[WC] matlockite PbFCl: hole mass (harmonic mean over directions) = 1.526 m_e
[DFT (PBEsol)] rhombohedral Al2PAs (space group R3m): lowest optical phonon at the zone centre (negative if imaginary) = 85.19 cm⁻¹, mean electronic relative permittivity = 8.897, long-wavelength refractive index (mean over directions) = 2.983, birefringence (extraordinary less ordinary index) = 0.001